optB88-vdW run on K2Ag2ThS4 (C2/m) finished: mean atomic volume = 25.0 Å³/atom
GGA-PBEsol run on ScZrRuIr (F-43m, cubic) (remark: without LO-TO splitting) finished: highest optical phonon frequency at Γ = 264 cm⁻¹